trigonal Zn2SrP2 [P-3m1]; r2SCAN; net moment: 0.0 μB/atom
monoclinic GaIn7O12 [C2/c]; HSE06; energy of formation: -1.7 eV/atom
Cu6ZnGe [P-6m2], (0001) surface; r2SCAN; surface energy: 1.2 J/m2
β-GaS; DD-r2SCANH with spin-orbit coupling; excess of the least direct gap over the band gap by DD-r2SCANH: 0.36 eV
tetragonal Cd3Pd4Sc [I4/mmm]; r2SCAN; energy of formation: -0.6 eV/atom
Hf4PdCu [Cmmm]; r2SCAN; volume: 19 Å³/atom
orthorhombic In2Ba3Sb4 [Pnnm]; r2SCAN+rVV10; bulk modulus: 33 GPa
monoclinic Nb2K4O7 [C2/m]; r2SCAN0; volume: 19 Å³/atom
triclinic Ta2Sb4O11 [P-1]; HSE06; calculated least direct gap: 3.86 eV
orthorhombic Sn4AuCs3 [Pmmn]; r2SCAN; energy of formation: -0.4 eV/atom
trigonal PdCu2Te6 [P-31m], neutral Cu vacancy (VCu), at the Cu-rich extreme; r2SCAN+rVV10; defect formation energy: 0.8 eV
triclinic AlGa2AsTe3 [P1]; r2SCAN; density: 5.09 g/cm³; energy above competing phases: 42 meV/atom; cohesive energy: 3.14 eV/atom
trigonal WSeS [P-3m1], P at an interstitial site (P_i); the study of a defect in HSE06 (with r2SCAN+rVV10's lattice and size correction); defect's donor level by HSE06, below the conduction-band bottom: 1.37 eV; defect's acceptor level by HSE06, above the valence-band top: 0.36 eV; defect's deepest level by HSE06, from the nearer band edge: 0.36 eV
BaMg2N2 [P-3m1]; the study of doping limits (r2SCAN, against HSE06's band edges); n-type doping limit below the conduction-band bottom: -0.10 eV
triclinic Bi2Ca2O5 [P-1]; r2SCAN+U, scaled to measurement; energy of Mn²⁺'s emission from r2SCAN+U: 1.76 eV
ZrMoGe [Pnma], (112) surface; r2SCAN; work function: 4.2 eV
trigonal Hf2NaN3 [P-3m1]; r2SCAN; volume: 13 Å³/atom
monoclinic AlTlSiO4 [P21/c]; r2SCAN; electronic permittivity: 3.13; lowest optical vibration at Γ: 21 cm⁻¹; highest vibration at Γ, with the longitudinal shift: 1195 cm⁻¹
Cu2HgSnSe3S [Cm]; HSE06; calculated band gap: 0.4 eV
Ta4Nb2W3 [P-3m1], (01-13) surface; r2SCAN; surface energy: 2.8 J/m2
trigonal Ni2HgSe3 [P-3m1]; r2SCAN; bulk modulus: 58 GPa
rhombohedral AlGaAsP [R3m]; r2SCANh; energy of formation: -0.6 eV/atom
orthorhombic ZnRh2Ca2 [Immm]; r2SCAN; calculated band gap: 0.0 eV
rhombohedral Nb7Li24SbO32 [R3m]; HSE06; energy of formation: -2.4 eV/atom